Simulation summary

Within ωB97M-V//PBE0-D3(BJ), the gas-phase reaction SbEt2 → SbEt + Et is found to have an enthalpy of bond dissociation at 298 K of 210.1 kJ mol⁻¹, a reaction free energy at 298 K and 1 bar of 155 kJ mol⁻¹, a reaction free energy at 500 K and 1 bar of 117 kJ mol⁻¹ and a reaction free energy at 700 K and 1 bar of 79 kJ mol⁻¹.
One NH3 molecule in a-SiOCN (11 at.% H, Si40O40N18C10H14 supercell) was studied in transition-state theory on r2SCAN+rVV10 (remark: not checked against measurements; the glass is a bond-switching model; uncertain by an order of magnitude or more; a real film may be far more permeable), where its median log10 gas permeability over 5 cells (mol·m⁻¹·s⁻¹·Pa⁻¹, dilute limit, 200 °C) equals -20.8 and its median log10 gas permeability over 5 cells (mol·m⁻¹·s⁻¹·Pa⁻¹, dilute limit, 400 °C) equals -19.2.
Within optB88-vdW//PBE0-D3(BJ), the gas-phase reaction HCOOH → HCO + OH (remark: not checked against measurements) is found to have a ΔH_r(T = 298 K) of 454.0 kJ mol⁻¹.
One HF molecule in amorphous carbon-doped silicon oxide (SiCOH) with a methyl/Si molar ratio of unity (represented by Si22C22O33H66) (at one cell's lowest site, centred 2.32 Å from the nearest atom of the undisturbed glass, closest contacts H to O 1.62 Å and F to H 2.41 Å) was studied in r2SCAN+rVV10 (remark: not checked against measurements; the glass is a bond-switching model), where its insertion energy (from the gas phase, negative when bound) equals -0.57 eV and its ZPE term in the dissolution energy equals 0.07 eV.
tetragonal (P42/nmc) Hf0.5Zr0.5O2 with La on 6.25% of the cation sites and compensating vacancies on 1.56% of the O sites (clamped to the polar phase's (111) plane at 0% biaxial strain, in its own lowest orientation, one quasi-random Hf15Zr15La2O63 cell) was studied in GGA-PBEsol (remark: not checked against measurements; the tetragonal cell is distorted, and is tetragonal only on average), where its shortest edge length of the pseudo-cubic unit cell equals 5.101 Å, its intermediate-length cell edge in the pseudocubic setting equals 5.111 Å and its length of the longest pseudocubic cell edge equals 5.208 Å.
Within GGA-PBEsol, LiGe in I41/a (r2SCAN structure) is found to have a ρλ along the a axis at constant λ of 72.8 ×10⁻¹⁶ Ω m², a resistivity–mean free path product for transport along c, constant-λ approximation of 76.9 ×10⁻¹⁶ Ω m² and a resistivity-mean free path product ρλ in the constant-λ approximation (from the orientationally averaged conductivity) of 74.1 ×10⁻¹⁶ Ω m².
the reaction Ti(cyclo[CCHCHCHCH])(Cp)* → Ti(Cp)* + cyclo[CCHCHCHCH]* on Si-terminated C49-TiSi2(021) (axes a < c < b) was studied in harmonic transition-state theory on rev-vdW-DF2 (remark: this method missed its lab check on barriers; the surface itself rearranges), where its log10 of the rate constant of the forward reaction in s⁻¹ at 200 °C equals 1.3, its log10 of the rate constant of the forward reaction in s⁻¹ at 300 °C equals 3.4, its log10 of the rate constant of the forward reaction in s⁻¹ at 400 °C equals 4.8 and its log10(k_rev/s⁻¹) at 300 °C, per site at unit coverages equals 4.2.
Within rev-vdW-DF2, the reaction SiH2F* → SiH2* + F* on Si-terminated NbSi2(10-12) (remark: this method missed its lab check; the surface itself rearranges) is found to have a barrier height from the adsorbed reactant to the transition state of 0.29 eV.
Within r²SCAN, the complex formed by an O-on-N substitution and a H interstitial (O_N–H_i) in AlN (minimum-energy configuration at every charge state) (remark: the pair may not be bound; not checked against measurements) is found to have a charge-state transition level (2+/0) referenced to the VBM of 1.81 eV, a pressure coefficient of the energy separation from the VBM up to the (+2/0) level of -9 meV/GPa and a pressure coefficient of the (+2/0) transition level relative to the conduction band, as depth below the CBM of 52 meV/GPa.
PtAl2 in Fm-3m (0.2 at.% excess Pt) was studied in r2SCAN + dilute-defect thermodynamics (remark: this method missed its lab check on diffusion in compounds), where its effective diffusion activation energy at 300 °C, Al-site vacancy mechanism, E_f + E_m equals 2.86 eV, its total effective activation energy for diffusion by vacancy pairs (divacancies) at 300 °C, formation plus migration equals 4.96 eV, its effective activation energy for diffusion via the Al interstitial at 300 °C (formation + migration) equals 2.17 eV and its effective activation energy for diffusion via the Pt interstitial at 300 °C (formation + migration) equals 2.58 eV.
the Sb–Cs pair (neutral atoms, isolated) (lowest state found, referenced to the free atoms) was studied in scalar-relativistic PBE0 (remark: not checked against measurements), where its pair interaction energy at an interatomic distance of 1.4 Å equals 72.96 eV, its pair interaction energy at an interatomic distance of 1.5 Å equals 51.41 eV, its pair interaction energy at an interatomic distance of 1.6 Å equals 36.09 eV, its pair interaction energy at an interatomic distance of 1.8 Å equals 17.46 eV, its pair interaction energy at an interatomic distance of 2 Å equals 8.183 eV and its pair interaction energy at an interatomic distance of 2.2 Å equals 3.664 eV.
A Ga-on-Al substitution (Ga_Al) in alpha-Al2O3 in R-3c (charge -1, spin 1/2, about C3 symmetry, nucleus: Al with 6 O at 1.85 to 1.99 Å, 3.37 Å from the atom with the most spin, mean of 3 alike) was studied in PBEsol on HSE06 geometries (remark: this charge is never the stable one), where its ²⁷Al nuclear quadrupole coupling constant (NQCC) equals -5.07 MHz and its Voronoi atomic spin population ρ equals 0.002 electrons.